DFT results

Calculations on radium platinum oxide (RaPtO₃) in #186 with r2SCAN shifted to the HSE06 gap yield a long-wavelength limit of the optical refractive index n_∞ of 2.17, a high-frequency dielectric constant of 4.71, an index of refraction n for 589 nm light of 2.23, an optical birefringence (λ → ∞) of 0.265, an optical birefringence at 589 nm of 0.292 and an Abbe number of 25.